{"compound": "Ba2SnSe3F2", "space_group": "Pnma", "method": "HSE06 hybrid DFT", "computed least direct gap [eV]": 2.78}
{"compound": "Pt2Ni3", "space_group": "P-1", "method": "r2SCAN meta-GGA", "magnetic moment [μB/atom]": 0.65}
{"compound": "AuPt2Ti5C4", "space_group": "P-3m1", "system": "rich: C", "method": "r2SCAN meta-GGA", "surface energy of the lowest termination of the easiest face at the C-rich limit [J/m²]": 0.96, "work function of the lowest termination of the easiest face at the C-rich limit [eV]": 5.14}
{"compound": "AuRh2S4", "space_group": "P2/m", "method": "r2SCAN+rVV10", "remark": "the magnetic order is undecided", "magnetic moment [μB/atom]": 0.00}
{"compound": "InGa14SbO24", "space_group": "P1", "system": "(110) surface", "method": "r2SCAN meta-GGA", "surface energy [J/m2]": 0.50}
{"compound": "Al3Ru4Mg2", "space_group": "I4/mmm", "system": "(0 0 1)-oriented surface", "method": "r2SCAN meta-GGA", "work function [eV]": 3.03}
{"compound": "NiCaGe3", "space_group": "Pm-3n", "system": "(1 1 0)-oriented surface, ISPIN = 1", "method": "r2SCAN meta-GGA", "work function [eV]": 3.53}
{"compound": "ordered Na0.5Li0.5CaLuSiO4F2", "space_group": "I41/acd", "method": "r2SCAN meta-GGA", "magnetic moment [μB/atom]": 0.00}
{"compound": "Mn35Sb2O40", "space_group": "P-1", "method": "r2SCAN+U", "formation energy [eV/atom]": -1.91}
{"compound": "ordered Na4MgIn2Sn0.5Ge0.5Te0.5Se2S5.5", "space_group": "P1", "method": "HSE06 hybrid DFT", "computed band gap [eV]": 2.78}
{"compound": "SnRb2O2", "space_group": "P212121", "method": "r2SCAN meta-GGA", "density [g/cm³]": 4.37, "energy above competing phases [meV/atom]": -14, "cohesive energy [eV/atom]": 3.58}
{"compound": "Mn2AgSi2Te6", "space_group": "P-31c", "method": "r2SCAN meta-GGA", "largest atomic moment [μB]": 4.44, "magnetisation [T]": 0.35, "size of the spin polarisation at Fermi level [%]": 45, "lead of parallel spins over the best other order [meV per magnetic atom]": 5}
{"compound": "Nb2Na4SbAsO12", "space_group": "C2", "method": "r2SCAN meta-GGA", "bulk modulus [GPa]": 118}
{"compound": "PtNb2Te4", "space_group": "C2/m", "method": "r2SCAN meta-GGA", "bulk modulus [GPa]": 79}
{"compound": "BiSc4As3", "space_group": "Pm-3m", "system": "point defect H_i", "method": "r2SCAN+rVV10", "binding energy of one added H atom [eV]": -0.95, "volume that one added H atom takes up [Å³]": 2.2, "change of the cell's net moment with one H atom added [μB]": 0.00}
{"compound": "Al5As3S3", "space_group": "Pna21", "method": "r2SCAN+rVV10", "formation energy [eV/atom]": -0.87}
{"compound": "BiBa2LiTe", "space_group": "P63/mmc", "system": "(10-10)-oriented surface", "method": "r2SCAN+rVV10", "ionization potential [eV]": 3.51}
{"compound": "HfRh2Ge", "space_group": "I4/mmm", "method": "r2SCAN meta-GGA", "density [g/cm³]": 12.39, "cohesive energy [eV/atom]": 6.12, "states at Fermi level [per eV per atom]": 0.209}
{"compound": "SnTiO4", "space_group": "P2/c", "method": "HSE06 hybrid DFT", "computed least direct gap [eV]": 4.58}
{"compound": "Ta3Sm2NdO12", "space_group": "P2/c", "system": "(0 1 0)-oriented surface", "method": "r2SCAN meta-GGA", "remark": "4f levels left out", "semilocal electron affinity [eV]": 3.09, "semilocal ionisation energy [eV]": 7.60}
{"compound": "Cr3Ag5O12", "space_group": "P-3m1", "method": "r2SCAN meta-GGA", "formation energy [eV/atom]": -1.18}
{"compound": "Ni8Th3Ge8", "space_group": "I4/mmm", "method": "r2SCAN meta-GGA", "formation energy [eV/atom]": -0.57}
{"compound": "B3AsO6", "space_group": "P212121", "method": "r2SCAN meta-GGA", "computed least direct gap [eV]": 5.73}
{"compound": "BiAs3O6", "space_group": "R-3m", "system": "point defect Ge_As", "method": "the study of a defect (r2SCAN+rVV10, against HSE06's band edges)", "dopant's formation energy in mid-gap [eV]": 1.93}